Computed values

| compound | space group | case | functional | mean in-plane tensile surface stress [N/m] |
|---|---|---|---|---|
| GdZnIn (10-10) | No. 194 | terminated by a half-occupied layer of Gd, with ZnIn beneath | DFT-r2SCAN | 0.7 |
| Hf5TiN6 | C2/m | (001) surface, ending in half a plane of Hf over 3 N | DFT-r2SCAN | 1.5 |
| LaS2 (lanthanum disulphide) | No. 62 | (201) face, S-terminated, with S and 2 S beneath | DFT-r2SCAN | 0.2 |
| La5Sb3 (0001) | No. 193 | terminated by a half-occupied layer of La, with La3Sb3 beneath | r2SCAN+rVV10 | 0.9 |
| Ba4Hf3O10 (001) | No. 139 | O-terminated, with Ba beneath | DFT-r2SCAN | 1.4 |
| AgMoF6 | P-1 | (010) surface, ending in F over 2 F | r2SCAN+U | 0.1 |
| CsHg5Cl11 (11-1) | No. 12 | terminated by a half-occupied layer of CsCl2, with Cl beneath | r2SCAN+rVV10 | 0.1 |
| rock-salt scandium monoarsenide (100) | No. 225 | ScAs-terminated, with ScAs beneath | DFT-r2SCAN | 1.7 |
| hexagonal lanthanum trihydroxide (11-20) | No. 176 | terminated by 2 H, with O and O beneath | DFT-r2SCAN | 0.5 |
| BaMg2Ge2 (001) | No. 139 | terminated by a half-occupied layer of Ba, with Ge beneath | DFT-r2SCAN | 0.7 |
| TaMnRuRh | F-43m | (100) surface, ending in half a plane of RuRh over TaMn | DFT-r2SCAN | 2.7 |
| La2Ni2Al (001) | No. 15 | terminated by a half-occupied layer of Ni, with La beneath | DFT-r2SCAN | 0.8 |